DFT results

crystal & space group & case & theory & remark & result \\
\hline
monoclinic hafnium(IV) oxide & P21/c & F_O–Zr_Hf, charge +1, on the O site with 3 Hf at 2.04 to 2.14 Å, atom: F with 2 Hf at 2.15 to 2.18 Å, 1 Zr at 2.30 Å and 6 O at 2.50 to 2.78 Å, part of the defect & HSE06 ΔSCF on r2SCAN geometries & such values missed their lab check, which had only other elements & ΔE_B(F 1s) relative to F_O (q = +1) -0.03 eV \\
α-cristobalite SiO2(101) with 4.9 single silanols per nm² & - & reaction O-Cu(dmap)* + H2 → O-CuH* + Hdmap (co-reactant's ligand exchange; following O-H* + Cu(dmap)2 → O-Cu(dmap)* + Hdmap; the grafted Cu is bonded to one O and one OH of the surface; dmap = 1-dimethylamino-2-propoxo), 1.63 nm² cell & transition-state theory on r2SCAN+rVV10 & this method missed its lab check on barriers; the products lie above the transition state; the reference surface relaxed to a lower form & common logarithm of the barrier-crossing frequency per free site, in s⁻¹, from the gas at 1 Torr and 100 °C -11.5; common logarithm of the barrier-crossing frequency per free site, in s⁻¹, from the gas at 1 Torr and 200 °C -8.2; common logarithm of the barrier-crossing frequency per free site, in s⁻¹, from the gas at 1 Torr and 300 °C -6.0; common logarithm of the barrier-crossing frequency per free site, in s⁻¹, from the gas at 1 Torr and 400 °C -4.5 \\